Simulation summary

Formula & Space group & Functional & Softest optical mode frequency at q = 0 (negative if unstable) [1/cm] \\
\hline
rubidium lithium strontium phosphide (Rb2Li2SrP2) & R-3m, #166 & DFT (PBEsol) & 45.61 \\
intermetallic ZnPt2In & Pmm2, #25 & DFT (r2SCAN) & 42.70 \\